Computed values

When an ordered monolayer of the alkyne C6H10 (R-C≡CH → RCC* + ½ H2, R = butyl) on clean Cu(100) (areal density 3.94 nm⁻², 1-molecule supercell) is calculated with r2SCAN+rVV10 on rev-vdW-DF2 geometries (remark: this kind of calculation missed its lab check; such changes were mostly too negative), the work function change upon coating is -1.60 eV.